First-principles data

At the PBEsol on HSE06 geometries level, the Vac(Si)-N(C) complex in 4H-SiC (4H polytype, charge 0, spin 3/2, on the hexagonal site of C and the quasi-cubic site of Si, about Cs symmetry) (remark: a state with opposed spins is lower; not HSE06's ground state) shows a total net spin on carbon atoms of 2.68 electrons, a total net spin on nitrogen atoms of 0.07 electrons and a total net spin on silicon atoms of 0.24 electrons.